DFT results

an Al$_{3}$Cu$_{7}$(110) slab (No. 12) (thickness t = 14.3 Å) was studied in DFT-HSE06, where its calculated band gap equals 0.0 eV.
A neutral Sn vacancy (VSn) in SnY$_{5}$Si$_{2}$ (No. 140) (32-atom supercell) was studied in DFT-r2SCAN, where its mean outward relaxation of the nearest neighbours around the defect equals 0.036 Å and its max. displacement of host atoms equals 0.174 Å.
A neutral Cs vacancy (VCs) in KCsS (No. 129) (24-atom supercell) was studied in RS-DDH, where its M$_{tot}$ per cell equals 1 μB and its largest atomic spin magnetic moment equals 0.186 μB.
Within DFT-PBEsol, a neutral Pd-on-Mg antisite defect (PdMg) in Pd$_{9}$Ti$_{2}$Mg (No. 123) (48-atom supercell) is found to have an average DOS within approximately ±0.4 eV of the Fermi level of 0.671 states/eV per atom.
Within DFT-r2SCAN, a Ga dopant on a Ge site (GaGe) in CdY$_{2}$Ge$_{2}$ (No. 127) (1-in-12 replacement) is found to have an energy of substitution of 0.3 eV.
Cl substituting for Se (site 3 of 3) in Cd4Se3Te (Pm) (1 in 12) was studied in r2SCAN+D3(BJ)-ATM, where its calculated largest E$_{g}$ near the Fermi energy equals 0.802 eV and its calculated ε(lowest unoccupied) − ε(highest occupied) equals 0.000 eV.
A sheet of Ca2HgBr6 (C2/m) (2 layers) was studied in r2SCAN+D3(BJ)-ATM, where its m$_{e}$* equals 0.59 m_e.
Within rVV10, a neutral Se vacancy (VSe) (site 1 of 3) in Pt$_{4}$HfS$_{4}$Se$_{6}$ (No. 12) (30-atom supercell) is found to have an average DOS within approximately ±0.4 eV of the Fermi level of 0.251 states/eV per atom.
Within DFT-PBEsol, a (001) thin film of Pd$_{2}$Ta (~12 Å thick, outermost Pd replaced by Pt) is found to have an average distance from each atom to its closest neighbor of 2.700 Å, an out-of-plane distance between the outermost atoms of 10.95 Å and a first-neighbor distance from a substitutional site to the film's host atoms of 2.674 Å.
Ti12AgZn3 (P4/mmm) was studied in DFT-HSE06, where its average DOS within approximately ±0.4 eV of the Fermi level equals 0.890 states/eV per atom.
Within DFT (LDA), the (001) surface of Pd4Au5 (Immm) (11.9 Å film) is found to have a calculated band gap of 0.0 eV.
Within r2SCAN-L, a (101) film of Sc5Pd4Al (about 10 Å thick ({510} on the underlying cubic axes)) is found to have an average DOS within approximately ±0.2 eV of the Fermi level of 0.771 states/eV per atom.